Simulation summary

r²SCAN run on amorphous oxide of In and Ga in the atomic ratio 1:1, O atom (bonded to 2 In and 2 Ga; to 2 In and 1 Ga without the defect; 3.44 Å from the defect) at an O vacancy with one H 3.3 Å away (charge -1; as H on metal; the missing O was bonded to 1 In and 2 Ga; the metals nearest to the vacant site are In at 1.5 Å, Ga at 1.7 Å, Ga at 2.7 Å, Ga at 3.5 Å and In at 3.7 Å) (remark: not checked against measurements; a learned potential made the glass; metals trap two of the electrons, and in HSE06 such forms are almost never as stable as charge +1; without the cell's charged background, about 0.2 eV higher per unit of positive charge; with the core hole its sign may differ) finished: initial-state O 1s binding-energy shift (relative to its element's mean in the defect-free film) = 0.06 eV, initial-state O 1s binding-energy shift (relative to the same atom without the defect) = -0.09 eV
r²SCAN run on amorphous oxide of In and Zn in the atomic ratio 5:1, O atom (bonded to 3 In; 2.82 Å from the defect) at an O vacancy (charge +2; the missing O was bonded to 4 In; nearest metals In at 2.4 Å, In at 2.4 Å, In at 2.5 Å, In at 2.6 Å and Zn at 3.7 Å) (remark: not checked against measurements; a learned potential made the glass; without the cell's charged background, about 0.2 eV higher per unit of positive charge; with the core hole its sign may differ) finished: initial-state O 1s binding-energy shift (relative to its element's mean in the defect-free film) = 0.17 eV, initial-state O 1s binding-energy shift (relative to the same atom without the defect) = 0.26 eV
r²SCAN run on amorphous In-Ga oxide (In:Ga = 2:1), O atom (bonded to 4 In; 3.71 Å from the defect) at interstitial H (charge -1; as a hydroxyl; nearest metals Ga at 2.3 Å, In at 2.4 Å, In at 2.5 Å, In at 2.7 Å and In at 2.8 Å) (remark: not checked against measurements; a learned potential made the glass; it may ionize in a larger cell; metals trap two of the electrons, and in HSE06 such forms are almost never as stable as charge +1; without the cell's charged background, about 0.2 eV higher per unit of positive charge; with the core hole its sign may differ) finished: initial-state O 1s binding-energy shift (relative to its element's mean in the defect-free film) = -0.02 eV, initial-state O 1s binding-energy shift (relative to the same atom without the defect) = 0.25 eV
r²SCAN run on amorphous oxide of In and Ga in the atomic ratio 1:5, O atom (bonded to 1 In and 2 Ga; 3.72 Å from the defect) at interstitial H (charge -1; as a hydroxyl; nearest metals Ga at 2.5 Å, Ga at 2.6 Å, Ga at 2.8 Å, Ga at 3.0 Å and Ga at 3.2 Å) (remark: not checked against measurements; a learned potential made the glass; metals trap two of the electrons, and in HSE06 such forms are almost never as stable as charge +1; includes a lasting rearrangement of the glass; without the cell's charged background, about 0.2 eV higher per unit of positive charge; with the core hole its sign may differ) finished: initial-state O 1s binding-energy shift (relative to its element's mean in the defect-free film) = -0.16 eV, initial-state O 1s binding-energy shift (relative to the same atom without the defect) = -0.05 eV
r²SCAN run on a-In–Ga–Zn–O with cation ratio In:Ga:Zn = 1:2:1, O atom (bonded to 2 Ga and 2 Zn; 3.23 Å from the defect) at an O vacancy holding one H (charge -1; as H on metal; the missing O was bonded to 2 Ga and 1 Zn; nearest metals Ga at 1.4 Å, Ga at 2.1 Å, Zn at 2.6 Å, Ga at 2.9 Å and Ga at 3.1 Å) (remark: not checked against measurements; a learned potential made the glass; it may ionize in a larger cell; metals trap two of the electrons, and in HSE06 such forms are almost never as stable as charge +1; without the cell's charged background, about 0.2 eV higher per unit of positive charge; with the core hole its sign may differ) finished: initial-state O 1s binding-energy shift (relative to its element's mean in the defect-free film) = -0.14 eV, initial-state O 1s binding-energy shift (relative to the same atom without the defect) = -0.29 eV
r²SCAN run on a-In–Ga–Zn–O with cation ratio In:Ga:Zn = 3:1:1, O atom (bonded to 1 In and 3 Ga; 2.90 Å from the defect) at interstitial H (charge +1; as a hydroxyl; nearest metals Ga at 2.4 Å, In at 2.6 Å, Ga at 2.6 Å, In at 2.9 Å and In at 2.9 Å) (remark: not checked against measurements; a learned potential made the glass; without the cell's charged background, about 0.2 eV higher per unit of positive charge; with the core hole its sign may differ) finished: initial-state O 1s binding-energy shift (relative to its element's mean in the defect-free film) = 0.03 eV, initial-state O 1s binding-energy shift (relative to the same atom without the defect) = 0.17 eV
r²SCAN run on amorphous Ga-Zn oxide (Ga:Zn = 5:1), O atom (bonded to 3 Ga and 1 Zn; 3.02 Å from the defect) at interstitial H (charge -1; as H on metal; nearest metals Ga at 1.6 Å, Ga at 2.7 Å, Ga at 3.2 Å, Ga at 3.2 Å and Zn at 3.4 Å) (remark: not checked against measurements; a learned potential made the glass; usually not the lowest form at this charge; includes a lasting rearrangement of the glass; without the cell's charged background, about 0.2 eV higher per unit of positive charge; with the core hole its sign may differ) finished: initial-state O 1s binding-energy shift (relative to its element's mean in the defect-free film) = -0.27 eV, initial-state O 1s binding-energy shift (relative to the same atom without the defect) = -0.11 eV
r²SCAN run on a-In–Ga–Zn–O with cation ratio In:Ga:Zn = 2:1:2, O atom (neighbours Ga at 1.85 Å (which has 4 O), Zn at 2.04 Å (4 O), In at 2.07 Å (5 O); 1.38 Å from the defect) at an O vacancy (charge +2; the missing O was bonded to 2 In and 1 Ga; nearest metals Ga at 2.0 Å, In at 2.4 Å, In at 2.4 Å, Zn at 3.1 Å and Ga at 3.3 Å) (remark: not checked against measurements; a learned potential made the glass; without the cell's charged background, about 0.2 eV higher per unit of positive charge; with the core hole its sign may differ) finished: initial-state O 1s binding-energy shift (relative to its element's mean in the defect-free film) = 0.90 eV, initial-state O 1s binding-energy shift (relative to the same atom without the defect) = 1.06 eV
r²SCAN run on amorphous In-Ga-Zn oxide (In:Ga:Zn = 3:2:1), O atom (bonded to 3 Ga; 2.48 Å from the defect) at interstitial H (charge -1; as a hydroxyl; nearest metals Ga at 2.3 Å, Ga at 2.6 Å, Zn at 2.6 Å, Ga at 2.7 Å and In at 2.9 Å) (remark: not checked against measurements; a learned potential made the glass; it may ionize in a larger cell; metals trap two of the electrons, and in HSE06 such forms are almost never as stable as charge +1; without the cell's charged background, about 0.2 eV higher per unit of positive charge; with the core hole its sign may differ) finished: initial-state O 1s binding-energy shift (relative to its element's mean in the defect-free film) = 0.36 eV, initial-state O 1s binding-energy shift (relative to the same atom without the defect) = -0.25 eV
r²SCAN run on amorphous oxide of Ga and Zn in the atomic ratio 2:1, O atom (bonded to 3 Ga; 2.81 Å from the defect) at an O vacancy (charge +2; the missing O was bonded to 2 Ga and 1 Zn; nearest metals Zn at 2.2 Å, Ga at 2.7 Å, Ga at 3.3 Å, Ga at 3.5 Å and Zn at 3.5 Å) (remark: not checked against measurements; a learned potential made the glass; without the cell's charged background, about 0.2 eV higher per unit of positive charge; with the core hole its sign may differ) finished: initial-state O 1s binding-energy shift (relative to its element's mean in the defect-free film) = 1.03 eV, initial-state O 1s binding-energy shift (relative to the same atom without the defect) = 0.39 eV
r²SCAN run on Ga2O3 with an amorphous structure, O atom (bonded to 3 Ga; 3.69 Å from the defect) (the lower in shift of 2 such) at interstitial H (charge -1; as H on metal; nearest metals Ga at 1.5 Å, Ga at 2.6 Å, Ga at 3.4 Å, Ga at 3.4 Å and Ga at 3.5 Å) (remark: not checked against measurements; a learned potential made the glass; usually not the lowest form at this charge; without the cell's charged background, about 0.2 eV higher per unit of positive charge; with the core hole its sign may differ) finished: initial-state O 1s binding-energy shift (relative to its element's mean in the defect-free film) = -0.19 eV, initial-state O 1s binding-energy shift (relative to the same atom without the defect) = 0.02 eV
r²SCAN run on a-In–Ga–Zn–O with cation ratio In:Ga:Zn = 10:1:1, O atom (bonded to 3 In; 3.79 Å from the defect) at interstitial H (charge +1; as a hydroxyl; nearest metals In at 2.5 Å, In at 2.6 Å, In at 2.6 Å, In at 2.7 Å and In at 3.2 Å) (remark: not checked against measurements; a learned potential made the glass; without the cell's charged background, about 0.2 eV higher per unit of positive charge; with the core hole its sign may differ) finished: initial-state O 1s binding-energy shift (relative to its element's mean in the defect-free film) = 0.04 eV, initial-state O 1s binding-energy shift (relative to the same atom without the defect) = 0.08 eV
r²SCAN run on amorphous oxide of In and Zn in the atomic ratio 1:5, O atom (bonded to 4 Zn; 3.14 Å from the defect) at interstitial H (charge +1; as a hydroxyl; nearest metals Zn at 2.3 Å, Zn at 2.3 Å, Zn at 2.6 Å, Zn at 2.6 Å and Zn at 2.7 Å) (remark: not checked against measurements; a learned potential made the glass; without the cell's charged background, about 0.2 eV higher per unit of positive charge; with the core hole its sign may differ) finished: initial-state O 1s binding-energy shift (relative to its element's mean in the defect-free film) = -0.06 eV, initial-state O 1s binding-energy shift (relative to the same atom without the defect) = 0.06 eV
r²SCAN run on a-In–Ga–Zn–O with cation ratio In:Ga:Zn = 1:3:6, O atom (bonded to 2 Ga and 1 Zn; 3.03 Å from the defect) at an O vacancy holding one H (charge +1; as H on metal; the missing O was bonded to 4 Zn; nearest metals Zn at 2.0 Å, Zn at 2.0 Å, Zn at 2.9 Å, Zn at 2.9 Å and Zn at 3.3 Å) (remark: not checked against measurements; a learned potential made the glass; without the cell's charged background, about 0.2 eV higher per unit of positive charge; with the core hole its sign may differ) finished: initial-state O 1s binding-energy shift (relative to its element's mean in the defect-free film) = 0.67 eV, initial-state O 1s binding-energy shift (relative to the same atom without the defect) = 0.22 eV
r²SCAN run on amorphous oxide of In and Zn in the atomic ratio 1:3, O atom (bonded to 2 In and 2 Zn; 3.90 Å from the defect) at an O vacancy (charge 0; the missing O was bonded to 3 In and 1 Zn; nearest metals In at 1.8 Å, In at 2.0 Å, Zn at 2.5 Å, In at 2.7 Å and In at 3.5 Å) (remark: not checked against measurements; a learned potential made the glass; it may ionize in a larger cell; with the core hole its sign may differ) finished: initial-state O 1s binding-energy shift (relative to its element's mean in the defect-free film) = 0.02 eV, initial-state O 1s binding-energy shift (relative to the same atom without the defect) = -0.16 eV
r²SCAN run on amorphous In-Ga-Zn oxide (In:Ga:Zn = 4:1:1), O atom (bonded to 4 In; 2.76 Å from the defect) at two interstitial H from a split H2 (charge 0; as one H on metal and a hydroxyl; the metals nearest to either H are In at 1.8 Å, In at 2.6 Å, In at 2.6 Å, In at 2.6 Å and In at 2.7 Å) (remark: not checked against measurements; a learned potential made the glass; with the core hole its sign may differ) finished: initial-state O 1s binding-energy shift (relative to its element's mean in the defect-free film) = 0.37 eV, initial-state O 1s binding-energy shift (relative to the same atom without the defect) = -0.23 eV